Computed values

- gas-phase reaction SnCl3(NEtMe) → SnHCl3 + MeN=CHMe: r2SCAN-D4//PBE0-D3(BJ) (remark: not checked against measurements) molar enthalpy of reaction, Δ_rH_m, at 298 K 82.7 kJ mol⁻¹